DFT-PBEsol gives orthorhombic GdCoGe3 (Pmn2_1, #31) (remark: without LO-TO splitting) an ω_max(Γ) of 337 cm-1.